With rev-vdW-DF2, we obtain for the elementary step Rh(CH3C(O)CHC(CH2)O)(CO)2* → Rh(CO)2* + CH3C(O)CHC(CH2)O* over the Rh(111) slab (remark: DFT didn't follow the whole path) a length of the breaking Rh-O bond in the transition state of 2.11 Å, an abs(ν_imag) at the TS, rigid slab of 80 cm-1, a Q_ads^TS (Bader, net) of -0.58 e and a ZPE(TS) − ZPE(reactant state) of -0.05 eV.
With rev-vdW-DF2, we obtain for the reaction Rh(acac)3* → Rh(acac)2* + acac* on Si-terminated MnP-type RhSi(011) (axes b < a < c) precovered with 2.5 N(CH3)2 per nm² (1.58 nm² cell, acac: acetylacetonate) (remark: a lower path may have been missed) a length of the breaking Rh-O bond in the transition state of 2.50 Å, an abs(ν_imag) at the TS, rigid slab of 108 cm-1, a Q_ads^TS (Bader, net) of -1.46 e and a ZPE(TS) − ZPE(reactant state) of -0.10 eV.